Computed values

| Formula | Symmetry | Theory | Result |
|---|---|---|---|
| PdPt15Cu4 | P4/mmm, tetragonal | r2SCAN | interband part of Im ε(ω) at a photon energy of 0.5 eV 152; interband part of Im ε(ω) at a photon energy of 0.75 eV 100; interband part of Im ε(ω) at a photon energy of 1 eV 57; interband part of Im ε(ω) at a photon energy of 1.25 eV 36; interband part of Im ε(ω) at a photon energy of 1.5 eV 29; interband part of Im ε(ω) at a photon energy of 2 eV 21 |
| CaLa5Al3 | P6_3/mcm, hexagonal | r2SCAN | interband part of Im ε(ω) at a photon energy of 0.5 eV 54; interband part of Im ε(ω) at a photon energy of 0.75 eV 38; interband part of Im ε(ω) at a photon energy of 1 eV 39; interband part of Im ε(ω) at a photon energy of 1.25 eV 35; interband part of Im ε(ω) at a photon energy of 1.5 eV 31; interband part of Im ε(ω) at a photon energy of 2 eV 23 |
| Ca3Pd7Zn2 | R-3m, rhombohedral | r2SCAN | interband part of Im ε(ω) at a photon energy of 3 eV 9.5; interband part of Im ε(ω) at a photon energy of 5 eV 4.7 |
| Cu2SbTe2 | P6_3/mmc, hexagonal | r2SCAN+rVV10 | interband part of Im ε(ω) at a photon energy of 3 eV 7.8; interband part of Im ε(ω) at a photon energy of 5 eV 9.5 |